Computed values

zincblende GaAs (F-43m), Se–vacancy defect pair (Se(As)–V(Ga)), charge 0, spin 1, about Cs symmetry, nucleus: As with 3 Ga at 2.44 to 2.47 Å, 3.63 Å from the atom with the most spin by DD-PBE0 on HSE06 geometries (remark: the ground state is unsure; the isotropic part lacks core polarization) → A_iso(⁷⁵As) 186 MHz, ⁷⁵As anisotropic hyperfine constant b (A∥ = a + 2b) 29.9 MHz